Calculated properties

* non-crystalline In–Ga–Zn oxide with [In]:[Ga]:[Zn] = 3:2:1, O atom (bonded to 3 In and 1 Zn; 3.35 Å from the defect) at interstitial H (charge +1; as a hydroxyl; nearest metals In at 2.3 Å, In at 2.5 Å, In at 2.6 Å, Zn at 2.7 Å and In at 2.8 Å): HSE06 on r2SCAN geometries (remark: such values missed their lab check; a learned potential made the glass; the sign means little, as η is near 1) C_Q (e²qQ/h) of ¹⁷O 2.81 MHz
* amorphous In-Ga-O with In:Ga = 2:1, O atom (bonded to 1 In and 2 Ga; 3.50 Å from the defect) at interstitial H (charge +1; as a hydroxyl; nearest metals Ga at 2.4 Å, In at 2.6 Å, Ga at 2.7 Å, In at 2.7 Å and Ga at 2.8 Å): LAK on r2SCAN geometries (remark: such values missed their lab check; a learned potential made the glass) C_Q (e²qQ/h) of ¹⁷O 3.45 MHz
* amorphous In-Ga-O with In:Ga = 1:5, O atom (bonded to 1 In and 2 Ga; 3.54 Å from the defect) at interstitial H (charge +1; as a hydroxyl; nearest metals Ga at 2.4 Å, Ga at 2.6 Å, Ga at 2.9 Å, Ga at 2.9 Å and In at 3.1 Å): LAK on r2SCAN geometries (remark: such values missed their lab check; a learned potential made the glass; includes a lasting rearrangement of the glass) C_Q (e²qQ/h) of ¹⁷O 2.04 MHz
* non-crystalline In–Ga–Zn oxide with [In]:[Ga]:[Zn] = 2:3:1, O atom (bonded to 2 In and 2 Ga at 1.86 to 2.47 Å), defect-free quenched configuration #8: DFT-r2SCAN (remark: such values missed their lab check; a learned potential made the glass) C_Q (e²qQ/h) of ¹⁷O -3.09 MHz, electric field gradient asymmetry parameter 0.55
* amorphous Ga-Zn-O with Ga:Zn = 2:1, O atom (bonded to 2 Ga and 1 Zn at 1.80 to 1.97 Å), defect-free quenched configuration #7: HSE06 on r2SCAN geometries (remark: such values missed their lab check; a learned potential made the glass) C_Q (e²qQ/h) of ¹⁷O 5.19 MHz